{"formula": "IrPd3Sb4", "sg": "P-3m1", "xc": "r2SCAN", "magnetic moment [Bohr magnetons per atom]": 0.00}
{"formula": "LiRh8CuIn10", "sg": "P4/m, tetragonal", "xc": "r2SCAN+rVV10", "magnetic moment [Bohr magnetons per atom]": 0.00}
{"formula": "Sr11Ta3O18", "sg": "P-3", "xc": "r2SCAN", "magnetic moment [Bohr magnetons per atom]": 0.00}
{"formula": "Cu2In3", "sg": "I4/mmm, tetragonal", "xc": "r2SCAN+rVV10", "magnetic moment [Bohr magnetons per atom]": 0.00}